## Al₄PAs₃ (Pmm2), biaxially strained by -2.4% in the (001) plane
DFT (PBEsol) results
longest P–neighbour distance in the first coordination sphere: 2.376 angstrom
out-of-plane strain ε⊥ for the (001) orientation: 2.388 %

## GaB₄P₅ (Cm), biaxially strained by -1.2% in the (001) plane
DFT (PBEsol) results
longest P–neighbour distance in the first coordination sphere: 1.990 angstrom
out-of-plane strain ε⊥ for the (001) orientation: 0.525 %

## ZrPtP₂Cl₂ (Pm), +0.5% uniaxial deformation along [100]
PBE+D3(BJ) results
longest P–neighbour distance in the first coordination sphere: 2.738 angstrom
⟨ε⊥⟩: -0.256 %

## LiFeP₂O₇ (P2₁), -2% uniaxial deformation along [001]
DFT (PBE) results
remark: not the ground state
longest P–neighbour distance in the first coordination sphere: 1.622 angstrom
⟨ε⊥⟩: 0.751 %

## LaAsP2 (C2/m), -3% biaxial strain in the (010) plane
DFT (PBEsol) results
longest P–neighbour distance in the first coordination sphere: 2.431 angstrom
out-of-plane strain ε⊥ for the (010) orientation: 3.180 %

## In₇P₄As₃ (Cm), biaxially strained by +2.4% in the (001) plane
DFT (PBEsol) results
longest P–neighbour distance in the first coordination sphere: 2.598 angstrom
out-of-plane strain ε⊥ for the (001) orientation: -1.529 %

## sidorenkite (Na₃MnCPO₇), -2% uniaxial deformation along [001]
DFT (PBEsol) results
longest P–neighbour distance in the first coordination sphere: 1.562 angstrom
⟨ε⊥⟩: 0.817 %

## Mn₂PBr (Cm), -1% uniaxial deformation along [100]
DFT (PBE) results
longest P–neighbour distance in the first coordination sphere: 2.470 angstrom
⟨ε⊥⟩: 0.272 %

## Sr4In2PN (Amm2), +1% uniaxial strain along [100]
DFT (PBE) results
longest P–neighbour distance in the first coordination sphere: 2.998 angstrom
⟨ε⊥⟩: -0.306 %

## Ba₂Fe₄P₃Br₃ (Amm2)
DFT (PBEsol) results
longest P–neighbour distance in the first coordination sphere: 2.313 angstrom

## TaPO₅ (C2/c), biaxially strained by -3.6% in the (100) plane
DFT (r2SCAN) results
longest P–neighbour distance in the first coordination sphere: 1.532 angstrom
out-of-plane strain ε⊥ for the (100) orientation: 0.609 %

## β-Mg₂P₂O₇, biaxially strained by +1.6% in the (001) plane
DFT (PBEsol) results
longest P–neighbour distance in the first coordination sphere: 1.585 angstrom
out-of-plane strain ε⊥ for the (001) orientation: -1.365 %

## Al₇InN₄P₄ (Cm), biaxially strained by +1% in the (010) plane
DFT (PBE) results
longest P–neighbour distance in the first coordination sphere: 2.441 angstrom
out-of-plane strain ε⊥ for the (010) orientation: -0.608 %

## yavapaiite-type BaMoP₂O₈, biaxially strained by +1% in the (001) plane
DFT (PBEsol) results
longest P–neighbour distance in the first coordination sphere: 1.565 angstrom
out-of-plane strain ε⊥ for the (001) orientation: -0.834 %

## Al₃P₂As (Pmm2)
DFT (PBE) results
longest P–neighbour distance in the first coordination sphere: 2.400 angstrom

## TaCrP8 (C2), -2% biaxial strain in the (001) plane
DFT (PBEsol) results
longest P–neighbour distance in the first coordination sphere: 2.472 angstrom
out-of-plane strain ε⊥ for the (001) orientation: 0.778 %

## MnP-type CrP, biaxially strained by +1.5% in the (001) plane
DFT (PBEsol) results
longest P–neighbour distance in the first coordination sphere: 2.606 angstrom
out-of-plane strain ε⊥ for the (001) orientation: -0.944 %

## In₂PAs (Cm), -2% uniaxial deformation along [100]
DFT (PBE) results
longest P–neighbour distance in the first coordination sphere: 2.612 angstrom
⟨ε⊥⟩: 0.563 %

## GaAl₃PAs₃ (Cm), +1.6% uniaxial deformation along [010]
DFT (PBE) results
longest P–neighbour distance in the first coordination sphere: 2.431 angstrom
⟨ε⊥⟩: -0.384 %

## GaPN₂O (Cm), biaxially strained by -3% in the (001) plane
DFT (PBEsol) results
longest P–neighbour distance in the first coordination sphere: 1.643 angstrom
out-of-plane strain ε⊥ for the (001) orientation: 1.070 %

## Ga₂NP (Cm), +1% uniaxial deformation along [100]
DFT (PBEsol) results
longest P–neighbour distance in the first coordination sphere: 2.425 angstrom
⟨ε⊥⟩: -0.241 %

## AlSbP₂Br₂ (P2/m), at 3 GPa
DFT (PBEsol) results
longest P–neighbour distance in the first coordination sphere: 2.115 angstrom
ΔV/V0: -6.326 %

## indium gallium aluminum phosphide (InGaAlP₃) (Cm), -4.5% uniaxial deformation along [010]
DFT (PBE) results
longest P–neighbour distance in the first coordination sphere: 2.570 angstrom
⟨ε⊥⟩: 1.066 %

## Al₃NP₂ (C222), +1% uniaxial deformation along [100]
DFT (PBEsol) results
longest P–neighbour distance in the first coordination sphere: 2.364 angstrom
⟨ε⊥⟩: -0.332 %

## Al₄P₃As (Amm2)
DFT (r2SCAN) results
longest P–neighbour distance in the first coordination sphere: 2.393 angstrom

## Ga₂AlNP₂ (Imm2), at 5 GPa
DFT (PBE) results
longest P–neighbour distance in the first coordination sphere: 2.307 angstrom
ΔV/V0: -4.515 %

## GaAlNP (Pmm2), biaxially strained by +1% in the (001) plane
DFT (PBE) results
longest P–neighbour distance in the first coordination sphere: 2.324 angstrom
out-of-plane strain ε⊥ for the (001) orientation: -1.070 %

## AlB₂N₂P (Cm), biaxially strained by -0.5% in the (001) plane
r²SCAN+D3(BJ) results
longest P–neighbour distance in the first coordination sphere: 2.029 angstrom
out-of-plane strain ε⊥ for the (001) orientation: 0.200 %

## Ga₃P₂As (Imm2)
DFT (PBE) results
longest P–neighbour distance in the first coordination sphere: 2.397 angstrom

## AlIn₃PAs₃ (Pm), at 3 GPa
DFT (PBE) results
longest P–neighbour distance in the first coordination sphere: 2.559 angstrom
ΔV/V0: -4.641 %

## BPS4 (I222), +2.4% biaxial strain in the (001) plane
r²SCAN+D3(BJ) results
longest P–neighbour distance in the first coordination sphere: 2.051 angstrom
out-of-plane strain ε⊥ for the (001) orientation: -2.530 %

## GaB5N3P3 (Amm2), at 0.5 GPa
PBE+D3(BJ) results
longest P–neighbour distance in the first coordination sphere: 1.986 angstrom
ΔV/V0: -1.758 %